crystal & space group & system & functional & result & observed \\
\hline
C$_{2}$H$_{9}$N$_{5}$O$_{7}$ & P$\bar{1}$, triclinic & - & rVV10 & calculated bandgap 1.64 eV & - \\
Y$_{2}$Ir$_{2}$Co & Immm, orthorhombic & P = 15 GPa & DFT-PBEsol & longest Y bond length in the first coordination shell 3.425 Å; dilatation ΔV/V -8.333 % & - \\
Y$_{2}$NiPdAs$_{2}$ & Pmc2$_{1}$, orthorhombic & - & TASK & DOS near E$_{F}$ (about ±0.4 eV) 0.299 states/eV per atom & - \\
NbO2 & C2/m & - & DFT-r2SCAN & B$_{0}$ 183 GPa & NbO2 (tetragonal, I41/a): bulk modulus 235.8 GPa (298 K, adiabatic, Hill average from single-crystal constants, ultrasonic pulse) \\
HfGaB$_{4}$ & Immm, orthorhombic & - & MACE-MPA-0 (machine-learned potential) & E$_{form}$ -0.29 eV/atom & - \\
Ni$_{6}$CuAgIn$_{4}$ & I4/mmm, tetragonal & constrained to the Ni$_{6}$CuAgAl$_{4}$ lattice & DFT-HSE06 & DOS near E$_{F}$ (about ±0.4 eV) 0.289 states/eV per atom & - \\
Mg$_{2}$Lu$_{2}$O$_{5}$ & P6$_{3}$/mmc, hexagonal & - & DFT-r2SCAN & strong-absorption onset (α = 10 μm⁻¹) 4.955 eV; power reflection coefficient at 589 nm 9.760 %; refractive index at a wavelength of 589 nm 1.909; extinction coefficient k at 589 nm 0.000; refractive index at a wavelength of 193 nm 2.181; extinction coefficient k at 193 nm 0.614 & - \\
MgBi$_{2}$O$_{4}$ & C2/m, monoclinic & constrained to the CdBi$_{2}$O$_{4}$ lattice & DFT-HSE06 & average nearest-neighbor distance 2.201 Å; mean bond length between the Mg site and its 6 nearest neighbours 2.280 Å & - \\